Calculations on C₂SiTa [P4̄m2] with r2SCAN meta-GGA yield an a-axis lattice constant of 3.231 Å and a c of 9.363 Å.
Calculations on GeHg₂P₄Sn [I4̄] with GGA-PBEsol yield a volume of 23.6 Å³/atom.
With r2SCAN+D3(BJ), we obtain for an isolated sheet of ClSbTe [P3m1] (1 layer thick) a cleavage energy of 0.30 J m-2.
With N12, we obtain for the (101̄1) surface plane of Cr₆Ta₇ [R3̄m] (12.6 Å slab) (remark: doubtful: it includes the strain energy of another functional's geometry) a surface energy per unit area of 3.31 J m-2.
Calculations on strontium nitride fluoride [Fd3̄m] with r2SCAN meta-GGA (remark: doubtful) yield a directionally averaged hole effective mass (harmonic mean) of 5.522 m0.
Calculations on LaFeRuGe2 [I-4m2] with SOGGA yield a N(E) within ~0.4 eV of E_F of 0.795 states/eV per atom.
With HSE06 hybrid DFT, we obtain for Hᵢ⁰ in Ge₃Y₅ [Fmmm] (32-atom simulation cell) a N(E) within ~0.4 eV of E_F of 0.698 states/eV per atom.
Calculations on a neutral Pt interstitial in La2Pt4Al3Si [P-4m2] (30-atom cell) with r2SCAN meta-GGA yield a N(E) within ~0.4 eV of E_F of 0.507 states/eV per atom.
Calculations on the (110) surface plane of GaNi₂SbZr₂ [I4̄2d] (10.5 Å slab) with DFT-LDA (remark: doubtful: it includes the strain energy of another functional's geometry) yield a surface energy per unit area of 2.12 J m-2.
Calculations on S_O (site 2 of 3) in O₁₁SrTa₄ [P6₃22] (1-in-22 replacement) with optB86b-vdW (remark: doubtful: it includes the strain energy of another functional's geometry) yield a substitution energy of 4.03 eV.
With HSE06 hybrid DFT, we obtain for a (101) surface slab of PtV₈ (approx. thickness: 11 Å, orientation: {310} (parent cubic basis)) (remark: doubtful: this k-mesh is coarse for a metal) a work function of 3.73 eV.
With HSE06 hybrid DFT, we obtain for As₄Ga₅Sb [I4̄] a calculated largest eigenvalue gap in the neighborhood of the Fermi level of 1.113 eV and a calculated highest occupied to lowest unoccupied eigenvalue gap of 1.113 eV.